First-principles data

r2SCAN meta-GGA run on B2 ScRh finished: highest mode slope = 2.8 cm-1/GPa, highest mode Gruneisen parameter = 2.12, least Gruneisen parameter of modes from 50 cm-1 = 2.12, bulk modulus = 150 GPa